DFT results

| formula | symmetry | case | functional | result |
|---|---|---|---|---|
| CoNiCuAl3 | P3m1, #156 | - | HSE06 | DOS within ~0.2 eV of EF 0.270 states/eV per atom |
| 1T-HfS2 | P-3m1, #164 | at 2 GPa | GW (G₀W₀@PBE) | computed minimum direct band gap 2.816 eV |